[DFT-PBEsol] In2La6N, (111) slab, about 12 Å thick (on the ordered crystal's own axes): computed E_gap = 0.0 eV